## monoclinic potassium bismuth oxide (KBiO<sub>2</sub>) (space group #15)
r²SCAN results
E<sub>form</sub>: -1.50 eV/atom

## Fe2Ge (space group P-3m1)
r²SCAN results
E<sub>form</sub>: 0.04 eV/atom

## ferropseudobrookite (ferrous dititanate)
HSE results
E<sub>form</sub>: -2.82 eV/atom

## orthorhombic LaAsTe<sub>3</sub> (space group #33)
r²SCAN results
E<sub>form</sub>: -0.89 eV/atom

## monoclinic Sb<sub>2</sub>AsS<sub>2</sub> (space group #12)
r2SCAN+rVV10 results
E<sub>form</sub>: -0.23 eV/atom

## monoclinic hafnium titanium oxide (HfTi<sub>3</sub>O<sub>8</sub>) (space group #13)
r2SCAN+U results
E<sub>form</sub>: -3.43 eV/atom

## rhombohedral strontium tantalum oxide (Sr<sub>3</sub>Ta<sub>2</sub>O<sub>8</sub>) (space group #166)
HSE results
E<sub>form</sub>: -3.03 eV/atom

## cubic K2LiAlF6 (space group Fm-3m)
r²SCAN results
E<sub>form</sub>: -3.49 eV/atom

## orthorhombic intermetallic Mn<sub>3</sub>Ni<sub>5</sub> (space group #65)
r²SCAN results
E<sub>form</sub>: -0.22 eV/atom

## Ba3Ca2Si2N6 (space group C2/c)
r2SCAN+rVV10 results
E<sub>form</sub>: -1.29 eV/atom

## zinc-blende aluminum monophosphide (space group #216)
r²SCAN results
E<sub>form</sub>: -0.75 eV/atom
observed: formation enthalpy -39.8 kcal/mol (298 K)

## rhombohedral lithium magnesium hydride (LiMgH<sub>3</sub>) (space group #161)
r2SCAN+rVV10 results
E<sub>form</sub>: -0.35 eV/atom